At the PBEsol on HSE06 geometries level, Ca on Hf's site next to Sn on Hf's site in monoclinic HfO2 [P21/c] (charge -1, spin 1/2, about C1 symmetry, nucleus: Hf with 7 O at 2.03 to 2.28 Å, 3.84 Å from the atom with the most spin) (remark: this charge is never the stable one; the isotropic part lacks core polarization) shows an isotropic hyperfine coupling constant of ¹⁷⁷Hf of -5.75 MHz and an axial part (A∥ − A_iso)/2 of the ¹⁷⁷Hf hyperfine tensor of 1.95 MHz.